the reaction H2* + I* → HI* + H* on Sc/Si-terminated ScSi(010) (axes c < a < b) was studied in rev-vdW-DF2 (remark: not checked against measurements), where its reaction energy with each species adsorbed separately equals 1.86 eV.
Within r2SCAN, an oxygen interstitial in hexagonal lanthanum oxide in P-3m1 (net spin 0 μB at charge +2 and 1 μB at charge +1, in a metastable form at charge +1) (remark: one charge is never the lowest (negative U); one vibration describes it poorly; such values missed their lab check) is found to have an effective phonon energy ħΩ in charge state +2, along the +2/+1 configuration coordinate of 51 meV and an effective phonon energy ħΩ in charge state +1, along the +2/+1 configuration coordinate of 23 meV.